## Ba$_2$NaNb$_4$O$_{12}$ (P4/mmm)
r²SCAN results
rms Fermi velocity: 5.12 10⁵ m/s
plasma frequency along the a axis: 2.87 eV
Drude plasma frequency for E ∥ b: 2.87 eV
plasma frequency for light polarized along c: 2.90 eV

## Cu$_3$S$_2$Se (R$\bar{3}$m)
r²SCAN results
rms Fermi velocity: 4.06 10⁵ m/s
plasma frequency along the a axis: 4.52 eV
Drude plasma frequency for E ∥ b: 4.52 eV
plasma frequency for light polarized along c: 2.60 eV